CeReH9 (space group P63/mmc) / r2SCAN / occupation n_1s per H atom 1.1 / centre of gravity of the occupied H 1s states with respect to the Fermi energy -6.19 eV
Cu2MgSbSe4 (space group I-42m) / r²SCAN+rVV10 / E_f -0.44 eV per atom
SrAgAl (space group P21/c) / r2SCAN / width of the energy range where the principal components of Re ε differ in sign 0.00 eV / ⟨ε2^inter⟩ (800–2500 nm) 41
Ba2Bi3 (space group P4/mbm) / r²SCAN+rVV10 / 5d-projected local density of states at the Fermi level per eV per barium atom 0.32 / 6s-projected local density of states at the Fermi level per eV per bismuth atom 0.055 / 6p-projected local density of states at the Fermi level per eV per bismuth atom 0.67
NiRu5Al6 (space group Immm) / r2SCAN / resistivity × MFP, worst axis 12.2 ×10⁻¹⁶ Ω m²
Ca6YSe8 (space group Fm-3m) / r²SCAN+rVV10 / mean net atomic charge of Ca from Bader analysis 1.50 e / mean net atomic charge of Y from Bader analysis 1.93 e / mean net atomic charge of Se from Bader analysis -1.36 e
BaCaVF6 (space group P-31c) / r²SCAN+U / volume per atom 17.4 Å^3/atom
Sr2BeHfS5 (space group Cmc21) / r2SCAN / energy spacing of the two uppermost valence bands 0.00 eV
LiC2HO4·H2O (space group P1) / r2SCAN / calculated band gap volume deformation potential 0.96 eV / calculated direct-gap volume deformation potential aV 1.32 eV
Hf3PdC (space group Cmcm) / r2SCAN / Vzz at the Pd nucleus 11.2 ×10²¹ V/m² / ηQ(Pd) 0.46 / abs(CQ) for Pd 178 MHz / highest pure quadrupole resonance frequency of palladium 51.4 MHz / Vzz at the C nucleus 0.40 ×10²¹ V/m² / ηQ(C) 0.47
Sr6IrAg (space group P-31c) / r2SCAN / magnetisation μ0M 0.009 T / spin polarization ratio at the Fermi level 13 %
Ba2CuReO6 (space group R-3m) / HSE06 / calculated energy gap 1.64 eV
Mn2Ru4GaGe (space group R-3m) / r2SCAN (remark: metallic, and in good metals electrons carry most of the heat) / B/G 1.76 / longitudinal acoustic velocity 6.29 km s⁻¹ / speed of sound (transverse waves) 3.57 km s⁻¹ / mean sound speed 3.97 km s⁻¹ / θD 500 K / minimum lattice contribution to the thermal conductivity 1.3 W/(m·K)
EuMnRhGe2 (space group I-4m2), 151Eu Mössbauer parameters / r2SCAN / Eu IS vs. EuF3 -7.9 mm/s / e²qQ for Eu -5.60 mm/s / Vzz at the Eu nucleus -4.46 ×10²¹ V/m² / ηQ(Eu) 0.24
MnFeAlSi (space group Pmmm) / r2SCAN / ratio of absorption cross-section to particle volume for a small sphere suspended in water at wavelengths of 400 to 700 nm 12 μm²/μm³ / ratio of absorption cross-section to particle volume for a small sphere suspended in water at wavelengths of 700 to 1350 nm 5.1 μm²/μm³
HoO(NO3) (space group Pcca) / r²SCAN+rVV10 / me* along a 7.8 m_0 / electron m* (∥ c) 9.6 m_0 / electron effective mass along the b axis 42 m_0
Mg2AgSn (space group P4/mmm) / r2SCAN / resistivity × MFP, worst axis 9.96 ×10⁻¹⁶ Ω m²
C12H19N3O4 (space group Pc) / r²SCAN+rVV10 shifted to the HSE06 gap / index of refraction at 47° to the a-axis for a wavelength of 589 nm 1.56 / refractive index for 589 nm light polarised parallel to the b-axis 2.11 / refractive index (589 nm, 38° from c) 2.12
CsTiBr3 (space group C2/m) / HSE06 / size of the largest magnetic moment inside any titanium atomic sphere 1.66 Bohr magnetons
Ca5AgZn2 (space group I4/mcm) / r2SCAN / Vzz at the Ag nucleus -3.99 ×10²¹ V/m² / ηQ(Ag) 0.00 / Vzz at the Zn nucleus 1.88 ×10²¹ V/m² / ηQ(Zn) 0.17 / abs(CQ) for Zn 5.54 MHz / highest pure quadrupole resonance frequency of zinc 1.65 MHz
Sr2MgAl2 (space group Immm) / r2SCAN / ε2 at 0.5 eV excluding the intraband (Drude) term 61 / ε2 at 0.75 eV excluding the intraband (Drude) term 40 / ε2 at 1 eV excluding the intraband (Drude) term 24 / ε2 at 1.25 eV excluding the intraband (Drude) term 21 / ε2 at 1.5 eV excluding the intraband (Drude) term 17 / ε2 at 2 eV excluding the intraband (Drude) term 10
SrIn2Se2S2 (space group Cccm) / r²SCAN + spin-orbit coupling / r2SCAN Eg w/ SOC 2.45 eV
Sc2AuC (space group P6_3/mmc) / r2SCAN / CIELAB lightness L* 77 / a* -3 / CIELAB b* -4 / metric chroma C*ab 5
MoPt (space group Amm2) / r2SCAN / CIELAB lightness L* 83 / a* 0.00 / CIELAB b* -1 / metric chroma C*ab 1